Relaxed structures from a DFT study of the reaction Cu(hfac)2* → Cu(CF3C(O)CC(CF3)O)(hfac)* + H* on Al-terminated θ-CuAl2(001) precovered with 2.7 C2H5 per nm²

They can include metastable forms and reference structures, such as a clean host or a free molecule. Learned potentials proposed many of the starting structures, and made any amorphous part.

A slab (Al80C10Cu30H25), relaxed in rev-vdW-DF2 with the first 60 atoms held:
145
Lattice="13.5152 0 0 0 13.5152 0 0 0 25" pbc="T T F"
Al 2.275 0.068 6
Al 5.474 0.428 6
Al 13.447 2.275 6
Al 3.131 2.635 6
Al 7.681 2.771 6
Al 10.88 3.131 6
Al 5.338 4.978 6
Al 8.537 5.338 6
Al 13.087 5.474 6
Al 2.771 5.834 6
Al 10.744 7.681 6
Al 0.428 8.041 6
Al 4.978 8.177 6
Al 8.177 8.537 6
Al 2.635 10.384 6
Al 5.834 10.744 6
Al 10.384 10.88 6
Al 0.068 11.24 6
Al 8.041 13.087 6
Al 11.24 13.447 6
Cu 0 0 7.218
Cu 9.461 1.352 7.218
Cu 5.406 2.703 7.218
Cu 1.352 4.055 7.218
Cu 10.812 5.406 7.218
Cu 6.758 6.758 7.218
Cu 2.703 8.109 7.218
Cu 12.164 9.461 7.218
Cu 8.109 10.812 7.218
Cu 4.055 12.164 7.218
Al 3.987 0.924 8.435
Al 7.186 1.284 8.435
Al 11.736 1.419 8.435
Al 1.419 1.779 8.435
Al 9.393 3.627 8.435
Al 12.591 3.987 8.435
Al 3.627 4.122 8.435
Al 6.826 4.482 8.435
Al 1.284 6.33 8.435
Al 4.482 6.69 8.435
Al 9.033 6.826 8.435
Al 12.232 7.186 8.435
Al 6.69 9.033 8.435
Al 9.889 9.393 8.435
Al 0.924 9.529 8.435
Al 4.122 9.889 8.435
Al 12.096 11.736 8.435
Al 1.779 12.096 8.435
Al 6.33 12.232 8.435
Al 9.529 12.591 8.435
Cu 0 0 9.653
Cu 9.461 1.352 9.653
Cu 5.406 2.703 9.653
Cu 1.352 4.055 9.653
Cu 10.812 5.406 9.653
Cu 6.758 6.758 9.653
Cu 2.703 8.109 9.653
Cu 12.164 9.461 9.653
Cu 8.109 10.812 9.653
Cu 4.055 12.164 9.653
Al 2.296 0.135 10.797
Al 5.498 0.442 10.79
Al 13.441 2.299 10.786
Al 10.919 3.136 10.756
Al 5.311 4.978 10.767
Al 8.547 5.348 10.826
Al 2.79 5.808 10.773
Al 0.4 7.975 10.786
Al 4.994 8.175 10.842
Al 2.623 10.392 10.801
Al 5.843 10.745 10.838
Al 10.367 10.854 10.831
Al 0.085 11.229 10.796
Al 8.002 13.108 10.757
Al 11.223 13.436 10.827
Al 3.156 2.704 10.919
Al 7.663 2.763 10.874
Al 13.071 5.4 10.917
Al 10.696 7.689 10.874
Al 8.219 8.529 10.867
Cu 13.505 0.027 12.115
Cu 9.442 1.371 12.118
Cu 6.788 6.775 12.144
Cu 2.723 8.107 12.107
Cu 12.116 9.467 12.146
Cu 8.115 10.809 12.128
Cu 4.062 12.163 12.113
Cu 5.403 2.688 12.152
Cu 1.366 4.05 12.155
Cu 10.826 5.418 12.158
Al 11.814 1.705 12.993
Al 9.385 3.603 13.03
Al 6.803 4.462 13.042
Al 4.405 6.443 12.988
Al 12.352 7.19 13.049
Al 12.054 11.825 13.035
Al 6.405 12.462 12.999
Al 3.948 0.901 13.069
Al 1.444 1.76 13.076
Al 1.334 6.336 13.08
Al 6.615 9.068 13.076
Al 0.931 9.543 13.063
Al 4.139 9.89 13.093
Al 1.758 12.052 13.055
Al 9.494 12.672 13.053
Al 7.249 1.495 13.521
Al 3.555 3.888 13.545
Al 8.854 6.266 13.497
Al 10.051 9.99 13.504
Al 12.713 4.246 13.558
C 7.284 1.772 15.518
C 3.557 3.633 15.548
C 9.078 6.482 15.48
C 9.839 9.779 15.486
C 12.897 4.489 15.557
H 0.354 4.979 15.748
H 10.01 7.042 15.658
H 9.007 9.082 15.666
H 9.424 2.129 15.823
H 3.962 2.63 15.769
H 6.954 2.797 15.759
H 8.659 11.589 15.841
H 6.497 1.1 15.911
H 2.508 3.624 15.893
H 9.886 4.476 15.863
H 12.127 5.206 15.891
H 8.256 7.115 15.857
H 10.745 9.29 15.884
H 8.953 0.434 15.991
H 5.409 4.737 15.966
H 0.067 2.465 16.053
H 3.94 5.71 16.144
H 10.397 11.805 16.13
C 8.623 1.466 16.192
H 11.832 2.681 16.202
H 8.152 4.627 16.194
C 9.564 11.091 16.228
C 4.357 4.7 16.302
C 9.113 5.16 16.253
C 12.801 3.185 16.355
H 8.579 1.587 17.288
H 9.338 5.32 17.322
H 9.399 10.922 17.306
H 12.916 3.353 17.439
H 4.372 4.516 17.39
